| formula | system | functional | remark | result |
|---|---|---|---|---|
| amorphous-SiO₂/mostly crystalline HfO₂ interface with a layer of magnesium oxide | - | r2SCAN with HSE06's opening | a learned potential made the glass | theoretical slab band gap 4.882 eV |
| TaPd3 on ZnO(10-10) | - | DFT (r2SCAN) | - | interface energy per unit area 0.74 J m-2 |
| S_Ge or S_Si at the interface between Si and the Si₀.₇₅Ge₀.₂₅(001) substrate | 1.66×10¹⁴ per cm² | DFT (r2SCAN) | the alloy is an ordered stand-in | relative energy (Si site in the 2nd Si atomic layer vs. main interface site) 0.05 eV; energy change on moving the impurity from the main interface site to a substitutional site in the silicon interior 0.06 eV |
| a-ZrO₂/crystalline MoAlC₂ interface, with 7 O/nm² at the interface | - | DFT (r2SCAN) | a learned potential made the glass; this method failed its lab check | effective metal work function 3.962 eV |
| Ni₃Sn₄–β-Ga₂O₃ (100) interface | - | DFT (r2SCAN) | - | interface energy per unit area 1.28 J m-2 |
| GaAs (110) with a HfN (100) overlayer | - | r2SCAN+rVV10 | this method failed a lab check: work of separation | interfacial work of separation 1.66 J m-2 |
| SiGe with an a-Si₀.₇Ga₀.₃O₁.₈₅ overlayer | - | DFT (r2SCAN) | a learned potential made the glass; this method failed its lab check | density ρ of the insulating film 2.716 g cm⁻³; high-frequency dielectric constant of the insulator 2.291 |
| Cu₃Au (111)–polar orthorhombic hafnia-structured HfO₂ (210) interface | - | r2SCAN+rVV10 with HSE06 band edges | - | n-type SBH 2.81 eV |